Calculated properties

formula, symmetry, case, functional, remark, result
Y-for-Hf substitution at the (010)-plane 180° ferroelectric domain wall in o-phase (Pca2_1) HfO2, -, "with the tetragonal pattern reversed and the polar layers in register, which is locally Pbca, charge -1, defect at (0, 0, 0) of the non-polar parent's cell, one defect per 53 Å² of wall", r2SCAN+rVV10, -, d_min(Y) at the lowest-energy domain-wall site 2.16 Å; Bader charge of Y at its most stable site at the domain wall 2.25 e; shortest Y bond length in the preferred domain 2.15 Å; Bader charge on Y in the energetically favored domain 2.24 e
cobalt diantimonide, No. 58, "r2SCAN structure, axes c < a < b", DFT-HSE06, -, G/A (ballistic) across (111) 0.384 ×10¹⁵ S/m²
reaction Mo((CH3)3CN)2(N(CH3)2)2* → Mo(CH3C(CH2)(CH3)N)((CH3)3CN)(N(CH3)2)2* + H* on Mo/N-terminated β-Mo2N(001), -, -, rev-vdW-DF2, this method missed its lab check; the program warned about an electronic state, reaction barrier measured from the adsorbed reactant 0.73 eV; apparent activation energy relative to the gas-phase reactant -4.73 eV
anatase cell of 8 TiO2 units with 3 Ga and 3 Ta occupying Ti positions, -, "one quasi-random cell, stress-free, space group P1, the ideal anatase cell's axes a ≤ b, single domain at 0 K and fixed strain", r2SCAN+rVV10 with PBEsol's Born charges and ε∞, this method missed its lab check, Tr(ε_static)/3 24.4; static k-value in the a direction 20.1; ε_b(0) 37.3; static permittivity parallel to the c axis 15.9
bare W(110), -, "reaction [C4H10O3Si]H* + MoCl5 → [C4H10O3Si]MoCl4* + HCl at a full inhibitor layer of butyltrihydroxysilane (bound by Si(nBu)(OH)3 → SiC4H11O3* + ½ H2; 5.4 per nm²), less one molecule per cell,, 1.48 nm² cell", r2SCAN+rVV10, an unconfirmed saddle; the reference layer relaxed to a lower form, net Bader charge of the reacting O atom at the TS -1.52 e; net Bader charge of the reacting H atom at the TS 0.37 e; net Bader charge of the reacting Mo atom at the TS 1.78 e; net Bader charge of the reacting Cl atom at the TS -0.31 e
Br-atom loss on electron ionization of gaseous BClBr2 (products: BClBr⁺ + Br + 2 e⁻), -, -, ωB97M-V//ωB97X-D3(BJ), not checked against measurements, thermochemical reaction threshold ΔE(0 K) 11.36 eV
O interstitial in amorphous In-Zn-O (In:Zn = 1:1), -, "at a site where it rests at charge 0 as a peroxide ion, with O bonded to Zn at 1.99 Å, Zn at 2.16 Å, In at 2.21 Å, and O bonded to Zn at 2.12 Å, Zn at 2.19 Å, In at 2.30 Å", HISS, "a learned potential made the glass; not checked against measurements, and a related check on crystals missed; a single hole may be bound too weakly; one site in one model", (0/-) defect level below the bottom of the conduction band 0.66 eV; (-/2-) defect level below the bottom of the conduction band 1.29 eV; (0/-) defect level above the top of the valence band 2.30 eV; (-/2-) defect level above the top of the valence band 1.67 eV
"Sc:ZrO2, monoclinic P21/c, with Sc on 6.25% of cation sites, compensating V_O on 1.56% and uncompensated V_O on 3.12% of O sites", -, "stress-free, one quasi-random Zr30Sc2O61 cell", r2SCAN+rVV10, -, "mean Sc charge state from Bader partitioning, positive for electron loss 2.11 e; mean Zr charge state from Bader partitioning, positive for electron loss 2.60 e; mean O charge state from Bader partitioning, positive for electron loss -1.35 e"
wurtzite GaN with Y on 8.33% of the cation sites, -, "(0001) film at +2% biaxial strain, one quasi-random Ga44Y4N48 cell, lowest unconstrained path found for polarization reversal in 48 formula units", DFT-PBEsol, not checked against measurements, ΔE_sw (switching barrier) 86.2 meV per formula unit
amorphous InGaZnO4 (cooled at 270 K/ps), -, "Zn atom (neighbours O at 1.88, 1.90 and 1.95 Å; nearest metal Zn at 3.07 Å; 2.02 Å from the defect) at an O vacancy (charge +1; the missing O was bonded to 1 Ga and 2 Zn; nearest metals Ga at 1.6 Å, Zn at 2.0 Å, Zn at 2.4 Å, Ga at 2.7 Å and Ga at 2.7 Å)", LAK on r2SCAN geometries, not checked against measurements; a learned potential made the glass; the isotropic part lacks core polarization; this form is never the stable one in HSE06, isotropic ⁶⁷Zn hyperfine coupling constant 0.2 MHz; smallest-magnitude ⁶⁷Zn A-tensor principal component -3.0 MHz; principal value of A(⁶⁷Zn) with the second-largest magnitude -4.9 MHz; ⁶⁷Zn HFC tensor principal value of greatest magnitude 8.5 MHz
a-SiO2 surface at a coverage of 4.1 OH/nm², -, "gain peak (mostly the O-H stretch of hydrogen-bonded OH bonded to Si; the lower in wavenumber of 2 such) in the infrared difference spectrum (after less before, reacting groups only, field normal to the surface, 20 cm-1 line width) of the step O-SiHCl2* + H2O → O-SiHCl(OH)* + HCl (earlier: SiHCl3 binds at O-H and loses Cl as HCl), 1.5 nm² cell", r2SCAN+rVV10, "not checked against measurements; one small patch, and a learned potential made the glass; the product may have lower forms", infrared intensity per cell of a single line as high as the gain peak 5.5 km/mol
splitting of surface-bound BH into adsorbed boron and hydrogen atoms on Mo(111), -, -, r2SCAN+rVV10//rev-vdW-DF2, the same calculation in rev-vdW-DF2 missed its lab check, reaction barrier measured from the adsorbed reactant 0.43 eV
"tetragonal (P42/nmc) ZrO2 with Y on 6.25% of the cation sites, Sc on 6.25% of the cation sites and compensating vacancies on 3.12% of the O sites", -, "stress-free, one quasi-random Zr28Y2Sc2O62 cell", r2SCAN+rVV10, not checked against measurements, mean optical dielectric constant 4.99
NH(CH3)2 adsorbed on clean Ti(0001), -, "coverage 0.84 per nm², intact", r2SCAN+rVV10, this method missed its lab check; the slab's magnetism is unchecked; the slab's magnetism is probably much exaggerated, E_ad (negative values indicate attraction to the surface) -1.15 eV
pristine TiN(100), -, "reaction Ru(chd)(CO)3 → Ru(chd)(CO)2* + CO* (Ru(chd)(CO)3 = tricarbonyl(1,3-cyclohexadiene)ruthenium) at a full inhibitor layer of butanethiol (bound by BuSH → C4H9S* + ½ H2; 5.6 per nm²), 1.78 nm² cell", optB88-vdW//r2SCAN+rVV10, "not checked against measurements; from a constrained structure, not a true saddle; its electronic state is in doubt; the reference layer relaxed to a lower form", surface reaction barrier starting from the adsorbed state 6.89 eV
the sublimation Ga2(C8H15N2)2(Et)4(s) → Ga2(C8H15N2)2(Et)4(g) (C8H15N2 has SMILES CCC(C)N=C1CCC[N-]1), -, "molecular crystal, space group P21/c, 2 formula units per primitive cell, hypothetical packing copied from the Al analogue", rev-vdW-DF2, "this method missed its lab check on differences between like compounds; probably too high, as the crystal has no thermal expansion or disorder", entropy change from crystal to vapour at 298 K and a pressure of 1 bar 254 J/(mol K)
the gas-phase reaction Fe(CO)4(CNMe) → Fe(CO)3(CNMe) + CO, -, CNMe: methyl isocyanide, a collision-limit estimate on ωB97M-V//PBE0-D3(BJ), "not checked against measurements; unsure, as CCSD(T) disagrees; a ground state's spin is unsure", upper-limit estimate of log10(k_∞ / s⁻¹) at T = 200 °C 5.9; upper-limit estimate of log10(k_∞ / s⁻¹) at T = 300 °C 8.4; upper-limit estimate of log10(k_∞ / s⁻¹) at T = 400 °C 10.2
"Al/Ta co-substituted Hf0.5Zr0.5O2 (monoclinic, P21/c) with cation fractions of 6.25% and 6.25%, respectively", -, "clamped to the polar phase's (001) plane at +2% biaxial strain, in its own lowest orientation, one quasi-random Hf14Zr14Al2Ta2O64 cell", r2SCAN+rVV10, -, "volume/cation 34.34 Å³; σ_∥ (mean in-plane stress, tensile positive) 0.8 GPa"
a-In–Ga–Zn–O with cation ratio In:Ga:Zn = 5:1:6, -, "O atom (bonded to 3 In and 1 Zn; 2.50 Å from the defect) at an O vacancy holding two H (charge 0; as two H on metals; the missing O was bonded to 1 In and 3 Zn; nearest metals Zn at 1.9 Å, Zn at 1.9 Å, In at 2.1 Å, Zn at 2.2 Å and In at 3.6 Å)", DFT-r2SCAN, such values missed their lab check; a learned potential made the glass, ¹⁷O NMR quadrupolar coupling parameter C_Q -2.58 MHz; asymmetry η_Q of the quadrupole coupling tensor 0.75
Al7BN8, No. 8, "tantalum on the aluminum site (Ta_{Al}), an ordered alloy, on the 4b site with 4 N neighbours at a mean 1.90 Å", G₀W₀@r2SCAN + r2SCAN relaxation energies, "spin-orbit coupling matters here, and is left out; less sure for a partly filled d or f shell; a charge may not be stable; the carriers may be the host's own; the host's gap may be too narrow; not converged with the cell's size; not checked against measurements", (-/3-) defect level above the top of the valence band 5.35 eV
amorphous In-Ga oxide (In:Ga = 3:1), -, "O atom (bonded to 3 In; 2.71 Å from the defect) at an O vacancy holding two H (charge 0; as two H on metals; the missing O was bonded to 1 In and 2 Ga; nearest metals Ga at 1.9 Å, Ga at 2.0 Å, In at 2.3 Å, In at 3.2 Å and Ga at 3.2 Å)", LAK on r2SCAN geometries, such values missed their lab check; a learned potential made the glass, ¹⁷O NMR quadrupolar coupling parameter C_Q 5.22 MHz
H interstitial in amorphous In-Ga-O (In:Ga = 1:1), -, mean over O sites bonded to 2 In + 2 Ga, DFT-r2SCAN, a learned potential made the glass; not checked against measurements, ΔE vs the average O site for the +1 charge state 0.18 eV
"hydroxylated α-Al2O3(0001), with 15.3 bridging OH per nm²", -, "Hf atom (in C9H24HfN3; bonded to 3 N, and to 3 O of the surface) of the adsorbed product of the step O-H* + Hf(NEtMe)4 → O-Hf(NEtMe)3* + HNEtMe, coverage 0.73 per nm²", r2SCAN ΔSCF on r2SCAN+rVV10 geometries, "its lab check passed, but had no case like this; its calibration, in a metal, may not carry over; the product may have lower forms; less sure for a transition metal in a compound", "Hf 4f7/2 BE (vs. E_vac of the adsorbate-free surface, one-point calibration to experiment) 19.16 eV"
gas-phase reaction PH2I → PH + HI, -, -, ωB97M-V//PBE0-D3(BJ), not checked against measurements, enthalpy of reaction at 298 K 245.8 kJ/mol; reaction free energy at 298 K and 1 bar 208 kJ/mol; reaction free energy at 500 K and 1 bar 182 kJ/mol; reaction free energy at 700 K and 1 bar 156 kJ/mol